DFT results

crystal  symmetry  system  functional  remark  result
SnNbSe4  -  nanosheet  GGA-PBEsol  -  work function 5.38 eV
hexagonal SnCdSeTe  P-6m2, no. 187  -  MACE-MPA-0 (machine-learned potential)  doubtful: it includes the strain energy of another functional's geometry  formation energy -0.20 eV per atom